Computed values

amorphous InGaZnO4 (a-InGaZnO4), In atom (bonded to 5 O; 2.65 Å from the defect) at interstitial H (charge -1; as a hydroxyl; nearest metals Zn at 2.4 Å, In at 2.6 Å, In at 2.6 Å, Zn at 2.8 Å and In at 3.2 Å)
functional: LAK on r²SCAN geometries
remark: such values missed their lab check, which had only other elements; a learned potential made the glass; it may ionize in a larger cell; metals trap two of the electrons, and in HSE06 such forms are almost never as stable as charge +1; includes a lasting rearrangement of the glass
QCC C_Q for In-115: -256 MHz